Computed values

Within HSE06 ΔSCF on r²SCAN+rVV10 geometries, a C atom (in C4H13N2OSi; bonded to 3 H and N; one of 4 alike) of the adsorbed product of the step O-SiH(NMe2)2* + H2O2 → O-Si(NMe2)2(OH)* + H2O (earlier: SiH(NMe2)3 binds at O-H and loses NMe2 as HNMe2) on α-cristobalite SiO$_{2}$ (101) with silanol number α$_{OH}$ = 4.9 nm⁻² (single silanols) (θ = 0.61 nm⁻²) (remark: not checked against measurements; the product may have lower forms) is found to have a C 1s CLS (ref.: C bonded to 3 H and N in SiH(NMe2)3 gas) of 0.23 eV.
Within PBEsol ΔSCF on r²SCAN+rVV10 geometries, a C atom (in C7H5CoO2; bonded to O and Co, and to N of the surface) of reacted CoCp(CO)2 (turned into C7H7CoNO2 (with NH2 from the slab, on Hf)) on aminated m-HfO$_{2}$(001) (3.8 μ-NH$_{2}$ nm⁻², 3.8 μ-OH nm⁻²) (θ = 0.95 nm⁻²) (remark: not checked against measurements; the surface is metastable, as it has a lower form; other products may be lower; less sure, as electrons probably drifted into a level that the hole pulls down) is found to have a core-level C 1s binding-energy shift (relative to C bonded to O and Co in gaseous CoCp(CO)2) of -1.32 eV.